MgTiRhIr (space group F-43m) was studied in DFT (PBEsol), where its mass density equals 10.63 g/cm³ and its DOS at the Fermi level equals 0.09 per eV per atom.

W₂O₃N₂ (space group #59) was studied in DFT (r2SCAN), where its mass density equals 7.87 g/cm³ and its cohesive energy (E_coh) equals 6.26 eV/atom.

Within r2SCAN+rVV10, BaThN2 (space group P63/mmc) is found to have a mass density of 8.49 g/cm³, a signed distance to the hull of all other phases (positive above) of -112 meV atom⁻¹ and a cohesive energy (E_coh) of 6.04 eV/atom.

Within r2SCAN+rVV10, PdPbF₆ (space group #148) is found to have a mass density of 6.04 g/cm³, a signed distance to the hull of all other phases (positive above) of 31 meV atom⁻¹ and a cohesive energy (E_coh) of 3.54 eV/atom.

Within DFT (r2SCAN), YCoAl2 (space group Cmcm) is found to have a mass density of 4.75 g/cm³, a signed distance to the hull of all other phases (positive above) of 15 meV atom⁻¹, a cohesive energy (E_coh) of 4.50 eV/atom and a DOS at the Fermi level of 0.73 per eV per atom.

Within r2SCAN+rVV10, SnLi₂O₂ (space group #15) is found to have a mass density of 4.55 g/cm³, a signed distance to the hull of all other phases (positive above) of 53 meV atom⁻¹ and a cohesive energy (E_coh) of 4.31 eV/atom.

InCuPt₂ (space group #123) was studied in DFT (r2SCAN), where its mass density equals 15.38 g/cm³, its signed distance to the hull of all other phases (positive above) equals 81 meV atom⁻¹, its cohesive energy (E_coh) equals 4.77 eV/atom and its DOS at the Fermi level equals 0.25 per eV per atom.

BiPbTe₄ (space group #10) was studied in r2SCAN+rVV10, where its mass density equals 7.60 g/cm³, its signed distance to the hull of all other phases (positive above) equals 156 meV atom⁻¹, its cohesive energy (E_coh) equals 2.73 eV/atom and its DOS at the Fermi level equals 0.53 per eV per atom.

Within r2SCAN+rVV10, ScHgCl₄ (space group #2) is found to have a mass density of 4.26 g/cm³, a signed distance to the hull of all other phases (positive above) of 16 meV atom⁻¹ and a cohesive energy (E_coh) of 3.60 eV/atom.

Within DFT (r2SCAN), AgZnPO4 (space group P21/c) is found to have a mass density of 4.53 g/cm³, a signed distance to the hull of all other phases (positive above) of -9 meV atom⁻¹ and a cohesive energy (E_coh) of 4.53 eV/atom.

IrSbS (space group #31) was studied in r2SCAN+rVV10, where its mass density equals 9.97 g/cm³ and its cohesive energy (E_coh) equals 5.04 eV/atom. In the lab, IrSbS (tolovkite, P213) shows a density of 10.5 g/cm³.

TaRb₃O₄ (space group #62) was studied in r2SCAN+rVV10, where its mass density equals 4.81 g/cm³, its signed distance to the hull of all other phases (positive above) equals -82 meV atom⁻¹ and its cohesive energy (E_coh) equals 5.23 eV/atom.